First-principles data

## the aqueous cleavage of the Si-O bond of Si(OH)3-OSiF3 (a cluster model of SiO2) by H3PO4, 3 further explicit waters, etchant at 1 mol/L, associative path
PBE0-D3(BJ)/SMD//B3LYP-D4 results
remark: this method missed its lab check
ΔG(separated reactants → intermediate adduct) at 25 °C: 24.5 kJ mol⁻¹

## bare hexagonal La2O3(0001), N atom (bonded to 2 C, and to La of the surface) of intact adsorbed pyridine, coverage 0.83 per nm²
r2SCAN on r2SCAN+rVV10 geometries results
remark: a little less sure, as it converged slowly
q_Bader(N) with the core hole (hole charge included): -1.19 e
screening electrons gained by the adsorbate with the core hole (Bader count, which overstates charge transfer): 0.23

## V_O–N complex near the m-HfO2(001)/a-SiO2 interface, m-HfO2 side of interface 2, defect-interface separation 0.5 Å
hybrid DFT (HSE06) results
remark: one site in one model; involves a charge at which the stack's own anions bond to each other; this method missed its lab check
(+2/+1) charge transition level above the VBM of monoclinic HfO2: 0.95 eV
(+2/0) charge transition level above the VBM of monoclinic HfO2: 1.00 eV
(+1/0) charge transition level above the VBM of monoclinic HfO2: 1.04 eV

## hydroxylated m-HfO2(-111) with 2.3 terminal and 2.3 bridging OH groups per nm², band of the bend of OH bonded to Ga and Hf (mixed with the rock of CH3 bonded to C; the higher in wavenumber of 2 such; one mode per cell) at the reacting site after the step O-H* + GaEt3 → O-GaEt2* + C2H6, computational cell 1.3 nm² in area
DFT-PBEsol results
remark: not checked against measurements; the product may have lower forms; rough, from few k-points
total in-plane IR intensity per cell (both components added): 9.2 km/mol

## the reaction HCOOH* → COOH* + H* on Ru(0001) precovered with 1.3 dmpd per nm², 1.59 nm² cell, dmpd: 2,4-dimethylpentadienyl
harmonic transition-state theory on r2SCAN+rVV10//rev-vdW-DF2 results
remark: the same calculation in rev-vdW-DF2 missed its lab check on clean surfaces' barriers; the saddle has no imaginary mode on a rigid slab; any barrier to entering the layer is left out
log10(sr) at 300 °C, with sr the reactive sticking coefficient without blocking by the layer: 0.0

## Si replacing Ga near the interface between an Al2SiO5 overlayer and GaN(0001), 3.5 Å deep in GaN, interface 1, Ga-face (0001) GaN/Al2SiO5
HISS results
remark: one site in one model; shallow levels aren't counted
equilibrium defect charge state across the full band gap of GaN: 1 e

## dimolybdenum carbide (Mo2C) in Pbcn, sulfur trapped by the molybdenum vacancy, S in a Mo vacancy surrounded by 4 Mo and 2 C, C host atoms displaced from ideal sites, vacancy creation included, S supplied by H2S decomposition to H2, removed Mo to pure Mo
r2SCAN+rVV10 on rescaled r2SCAN geometries results
remark: not checked against measurements
energy of solution ΔE_sol (ZPE not included): 2.72 eV
energy of solution corrected for zero-point vibrations using r2SCAN frequencies: 2.64 eV

## the transition state of the gas-phase reaction Hf(CH3)2Cp2 + Si(NH2)4 → Hf(CH3)2(NH2)Cp + Si(NH2)3(cyclo[CHCHCHCHCH]), singlet path; second reactant: a molecular model of an amino group; surface modeled: silicon nitride
ωB97X-D3(BJ) results
remark: another of the model's groups binds in the highest saddle, which may lie too low
distance between the Si and C atoms of the bond being made: 2.36 angstrom
Mayer bond order of the forming Si-C bond: 0.45